Calculated properties

DD-r2SCAN predicts that a Nb-for-Hf substitution paired with the O vacancy in m-hafnium dioxide (3-fold Hf-coordinated O site, mean distance 2.08 Å, total magnetic moment 0 μB for q = +3 and 1 μB for q = +2) (remark: the pair isn't bound at some charges; such values missed their lab check) has a luminescence band width at 0 K for capture of an electron by the defect with charge +3 of 0.54 eV.
r2SCAN gives a Zn-vacancy complex in Si (elemental silicon) (spin magnetic moments of 0 and 1 μB in charge states 0 and -1, respectively) (remark: it has rearranged away from the named sites; such values missed their lab check) a spectral width of the emission at T = 0 K (h⁺ capture, initial q = -1) of 0.06 eV.
HISS predicts that a Cd-for-Si substitution in α-quartz silicon dioxide (No. 154) (spin magnetic moments of 4 and 3 μB in charge states +2 and +1, respectively, metastable in charge state +1) (remark: the same atoms are lower as another defect; the spin is unsure; such values missed their lab check) has a luminescence band width at 0 K for capture of an electron by the defect with charge +2 of 0.60 eV.
HSE06 predicts that interstitial Ag in 4H-SiC (P63mc) (net spin 1 μB at charge 0 and 0 μB at charge -1, in a metastable form at charge 0) (remark: one charge is never the lowest (negative U); such values missed their lab check) has a luminescence band width at 0 K for capture of an electron by the defect with charge 0 of 0.37 eV and a spectral width of the emission at T = 0 K (h⁺ capture, initial q = -1) of 0.41 eV.
r2SCAN predicts that an oxygen divacancy in β-gallia (on O bonded to 3 Ga at 1.91 Å on average and O bonded to 3 Ga at 1.87 Å on average, magnetization 1 μB per cell at charge +1 and 0 μB per cell at charge 0, not the lowest-energy form at charge 0) (remark: one charge is never the lowest (negative U); the host also self-traps holes; such values missed their lab check) has a spectral width of the emission at T = 0 K (h⁺ capture, initial q = 0) of 0.46 eV.
DD-r2SCAN predicts that the O interstitial in GaN (gallium(III) nitride) (spin magnetic moments of 1 and 0 μB in charge states +1 and 0, respectively) (remark: the same atoms are lower as another defect; such values missed their lab check) has a luminescence band width at 0 K for capture of an electron by the defect with charge +1 of 0.34 eV.
r2SCAN gives Os on Zr's site in monoclinic ZrO2 (P21/c) (net spin 0 μB at charge -2 and 1 μB at charge -3, in a metastable form at charge -2) (remark: a lower electronic state was found; one charge is never the lowest (negative U); the host also self-traps holes; such values missed their lab check) a spectral width of the emission at T = 0 K (h⁺ capture, initial q = -3) of 0.47 eV.
r2SCAN gives a Si-on-N antisite paired with the N vacancy in beta-trisilicon tetranitride (No. 176) (on N bonded to 3 Si at 1.73 Å on average and N bonded to 3 Si at 1.74 Å on average, magnetization 0 μB per cell at charge 0 and 1 μB per cell at charge -1, not the lowest-energy form at charge -1) (remark: one charge is never the lowest (negative U); such values missed their lab check) a luminescence band width at 0 K for capture of an electron by the defect with charge 0 of 0.51 eV and a spectral width of the emission at T = 0 K (h⁺ capture, initial q = -1) of 0.51 eV.
HISS gives the Al vacancy in AlN (aluminium nitride) (spin magnetic moments of 1 and 0 μB in charge states -2 and -3, respectively, metastable in charge state -2) (remark: such values missed their lab check) a luminescence band width at 0 K for capture of an electron by the defect with charge -2 of 0.60 eV and a spectral width of the emission at T = 0 K (h⁺ capture, initial q = -3) of 0.58 eV.
DD-r2SCAN gives a Mn-for-Hf substitution in HfZrO4 (hafnium zirconate) (No. 7) (spin magnetic moments of 2 and 3 μB in charge states +1 and 0, respectively) (remark: the spin is unsure; may be a broken-symmetry spin state; such values missed their lab check) a luminescence band width at 0 K for capture of an electron by the defect with charge +1 of 0.51 eV.